r²SCAN-D4/SMD//B3LYP-D4 gives the aqueous cleavage of the Si-O bond of SiH2(OH)-OSiH3 (a cluster model of hydrogen silsesquioxane) by HF (3 further explicit waters, etchant at 1 mol/L, associative path) (remark: this method missed its lab check) a G_rel of the reactant complex (RC) at 25 °C, with the infinitely separated reactants set to zero of 17.4 kJ mol⁻¹, a G(TS1) − ΣG(isolated reactants) at 25 °C (Si–F bond formation and 2 H transfers) of 37.2 kJ mol⁻¹, a G(first intermediate, adduct) − G(separated reactants) at 25 °C of 35.8 kJ mol⁻¹, a second-intermediate free energy referenced to the free reactants (adduct, 25 °C) of 30.4 kJ mol⁻¹ and a ΔG(separated reactants → product complex) at 25 °C of 14.4 kJ mol⁻¹.
r²SCAN+rVV10 + transition-state theory with a kT/h prefactor gives a Si dangling bond (backed by two Si and one O) near the interface of HfO2/SiO2 on Si(001) (model 2) (0.5 Å into the Si from interface 4, the lower (001) face of Si against SiO2, total charge 0, reaction: Si• + H2 → Si-H + H) (remark: one path at one site in one model; the released atom ends up bonded, not free; the same calculation in HSE06 missed its lab check) a decadic logarithm of the forward rate constant in 1/s, corrected for zero-point energy, at 125 °C of 2.5, a decadic logarithm of the forward rate constant in 1/s, corrected for zero-point energy, at 400 °C of 7.0, a log10 of the reverse-reaction rate per second with zero-point vibrational energy correction, 125 °C of 1.1 and a log10 of the reverse-reaction rate per second with zero-point vibrational energy correction, 400 °C of 6.2.
r²SCAN+rVV10 predicts that wurtzite-structure Al₀.₆₇Sc₀.₃₃N with 8.33% of its cation sites occupied by Ga ((0001) layer biaxially strained by +2%, one quasi-random Al₂₈Sc₁₆Ga₄N₄₈ structure, one polar domain) (remark: this method missed its lab check) has a d33,f along the film normal of 19.33 pm/V.
transition-state theory on optB88-vdW//r²SCAN+rVV10 gives the reaction O-[C3H9Si]* + HfCl4 → O-HfCl3* + [C3H9Si]Cl at a full inhibitor layer of (dimethylamino)trimethylsilane (bound by SiMe3(NMe2) + H* → SiC3H9* + C2H7N; 2.8 per nm²) on amorphous SiO2 with 4.1 OH per nm² (1.45 nm² cell, gas at 10 Pa) (remark: not checked against measurements; one patch of a glass that a learned potential made; the slab has a lower form; with estimated vibrations) a log10 k_fwd (k_fwd in s⁻¹, adsorbed reactant) at 250 °C of -2.4.
r²SCAN ΔSCF on r²SCAN+rVV10 geometries predicts that a C atom (in C4H9S; bonded to 2 H and 2 C; one of 2 alike) of reacted BuSH (split into C4H9S (on Mo) and H (on Mo)) on Mo(110), with half a layer of O in threefold hollows (2×1) (coverage 0.89 per nm²) (remark: not checked against measurements; other products may be lower; the hole is probably overscreened in this small cell) has a core-level C 1s binding-energy shift (relative to C bonded to 2 H and 2 C in gaseous BuSH, 1.52 and 1.53 Å from its heavy neighbours, after adding the adsorbate-free surface's work function) of -0.92 eV and a final-state (screening) part of the C 1s shift (relative to C bonded to 2 H and 2 C in gaseous BuSH, 1.52 and 1.53 Å from its heavy neighbours, after adding the adsorbate-free surface's work function) of -1.52 eV.
transition-state theory on r²SCAN+rVV10 gives the reaction [C4H11O3P]* + Ru(PhEt)(Et-chd) → [C4H11O3P]Ru(PhEt)* + Et-chd (Ru(PhEt)(Et-chd) = (1-ethyl-1,4-cyclohexadiene)(ethylbenzene)ruthenium) at a full inhibitor layer of butylphosphonic acid (bound by BuPO3H2 → PC4H10O3* + ½ H2; 5.7 per nm²) on Ru (0001), bare (lateral cell area 1.57 nm², under 10 Pa of gas) (remark: not checked against measurements; crowded by its periodic images; from a constrained structure, not a true saddle; its electronic state is in doubt; the reference layer relaxed to a lower form; with estimated vibrations) an Arrhenius activation energy of the reaction from the adsorbed state at 250 °C of 6.86 eV, a base-10 logarithm of the Arrhenius A factor for reaction from the adsorbed precursor state in s⁻¹ at 250 °C of 15.0 and a log10 k_fwd (k_fwd in s⁻¹, adsorbed reactant) at 250 °C of -51.0.
ωB97X-D3(BJ) gives gaseous TeCl(OiPr)⁻ (doublet, anion of: chloro(isopropoxo)tellurium) a r(Te-Cl) of 2.677 Å, a r(Te-O) of 2.067 Å and a bond angle ∠(Cl–Te–O) of 177 °.
transition-state theory with Eckart tunneling on PW6B95-D3(BJ)//ωB97X-D3(BJ) predicts that the gas-phase reaction Ru(EtCp)2 + Si(NH2)4 → Ru(NHSi(NH2)3)(EtCp) + EtCpH (second reactant: a molecular model of an amino group; surface modeled: silicon nitride; EtCpH: 1-ethylcyclopentadiene) (remark: not checked against measurements; another of the model's groups binds in the highest saddle, which may lie too low) has a log₁₀[k∞(100 °C)/(cm³ molec⁻¹ s⁻¹)] of -43.8, a log₁₀[k∞(200 °C)/(cm³ molec⁻¹ s⁻¹)] of -37.9, a log₁₀[k∞(300 °C)/(cm³ molec⁻¹ s⁻¹)] of -34.1 and a log₁₀[k∞(400 °C)/(cm³ molec⁻¹ s⁻¹)] of -31.3.